The (20-1) surface plane of W-Ni-Pt compound WNiPt (P2<sub>1</sub>/m) (no spin) was studied in r²SCAN, where its work function φ equals 5.1 eV. Within HSE06, Lu4Sc4GaAl7O24 (I41/a) is found to have a total (electronic + ionic) dielectric constant of 26. Within r²SCAN, Pt<sub>6</sub>TiV<sub>3</sub>Te<sub>3</sub>Se<sub>9</sub>S<sub>8</sub> (P3) (remark: the magnetic order is undecided) is found to have a largest atom-resolved magnetic moment of 1.09 Bohr magnetons, a magnetization of 0.05 T, a magnitude of the spin polarisation of the Fermi-level density of states of 51 % and a magnetic energy difference ΔE = E<sub>other</sub> − E<sub>FM</sub> (lowest-energy other order) of 0.0 meV per magnetic atom. Experimentally, CdS (P63mc) has a band gap of 2.4 eV (greenockite). Within HSE06, wurtzite CdS (P63mc) is found to have a calculated smallest direct gap of 2.23 eV.